[harmonic transition-state theory on optB88-vdW//rev-vdW-DF2] loss of one F atom from adsorbed AlF3 to the Ru(0001) surface, leaving AlF2* and F* (remark: the same calculation in rev-vdW-DF2 missed its lab check on barriers): log10 k_fwd (s⁻¹) at 200 °C = 2.6, log10 k_fwd (s⁻¹) at 300 °C = 4.5, log10 k_fwd (s⁻¹) at 400 °C = 5.8, log10 of the backward rate constant in site⁻¹ s⁻¹ at 300 °C and unit coverages = 11.7, log10 of the reaction probability per incident gas molecule at 300 °C = 0.0
[harmonic transition-state theory on rev-vdW-DF2] the reaction (Cp)* → cyclo[CCHCHCHCH]* + H* on Mo(321) (remark: this method missed its lab check on barriers): log10 k_fwd (s⁻¹) at 200 °C = 6.9, log10 k_fwd (s⁻¹) at 300 °C = 8.0, log10 k_fwd (s⁻¹) at 400 °C = 8.7, log10 of the backward rate constant in site⁻¹ s⁻¹ at 300 °C and unit coverages = 5.0